DFT results

| compound | case | method | remark | transition-state energy relative to that on the clean surface, both referenced to the gas phase [eV] |
|---|---|---|---|---|
| CH3CH2OH* → CH3CHOH* + H* on Ru(0001) precovered with 1.3 hfac nm⁻² | 1.59 nm² cell, hfac: hexafluoroacetylacetonate | optB88-vdW//rev-vdW-DF2 | the same calculation in rev-vdW-DF2 missed its lab check on clean surfaces' barriers; the clean surface's cell may differ in width | -0.32 |
| CH3CH2I* → CH2CH2I* + H* on Cp-precovered Rh(111) (1.9 Cp/nm²) | 1.57 nm² cell | RPBE//rev-vdW-DF2 | only an estimate, as no saddle converged; the clean surface's cell may differ in width; further bonds break past the saddle | 1.28 |
| the reaction Ir(EtCp)(cod)* → Ir(EtCp)* + cod* on Ir(111) precovered with 1.2 (EtCp) per nm² | 1.61 nm² cell, cod: 1,5-cyclooctadiene | r²SCAN+rVV10//rev-vdW-DF2 | the same calculation in rev-vdW-DF2 missed its lab check on clean surfaces' barriers; a lower path, on which other bonds change too, may exist; DFT didn't follow the whole path; it binds differently on the clean surface; the clean surface's value is doubtful | 0.57 |
| the reaction SiHCl3* → SiCl3* + H* on Si-terminated Mo3Si(110) precovered with 5.9 I per nm² | 1.35 nm² cell | optB88-vdW//rev-vdW-DF2 | the same calculation in rev-vdW-DF2 missed its lab check on clean surfaces' barriers; the barrier may be too high, as the path starts above the reactants' lowest state; the layer rearranges into a higher form than its reference, and a lower one may exist; it binds differently on the clean surface; the clean surface's value is doubtful | 1.83 |